Simulation summary

LAK run on Sc2Hf2Cu3Ag (I4mm) (remark: doubtful: it includes the strain energy of another functional's geometry) finished: ΔH_mix relative to ScHfCu2 (P4/mmm) and ScHfAg2 (P4/mmm) = 15.95 meV atom⁻¹